{"formula": "ordered Sn0.5Si0.25Ge0.25", "sg": "#44", "xc": "DFT (r2SCAN)", "remark": "doubtful: it includes the strain energy of another functional's geometry", "energy relative to the composition-weighted average of SnGe and SnSi in their Imm2 forms [meV atom⁻¹]": 2.121}